DFT results

PET-OMat-S (machine-learned potential) run on MgPSe2Br [C2/m] (remark: without LO-TO splitting) finished: highest optical phonon frequency at Γ = 370 cm⁻¹
PET-OMat-S (machine-learned potential) run on Mn3Ag3O4 [R-3m] (remark: not the ground state; without LO-TO splitting) finished: highest optical phonon frequency at Γ = 591 cm⁻¹
r2SCAN run on Ba2CaSnSe3S [Pm] (remark: without LO-TO splitting) finished: highest optical phonon frequency at Γ = 196 cm⁻¹
PET-OMAD-S+D3(BJ) (machine-learned potential) run on Cu2GaBS4 [I-4], +4.5% [100] uniaxial strain (remark: without LO-TO splitting) finished: highest optical phonon frequency at Γ = 629 cm⁻¹